First-principles data

HSE06 with spin–orbit coupling gives conduction-band electrons in ordered Sc₂Se₀.₅S₂.₅ in C2/m a Seebeck coefficient at 900 K (doping 1e+18 per cm³) of -522 μV/K, a Seebeck coefficient at 900 K (doping 1e+19 per cm³) of -381 μV/K and a Seebeck coefficient at 900 K (doping 1e+20 per cm³) of -185 μV/K.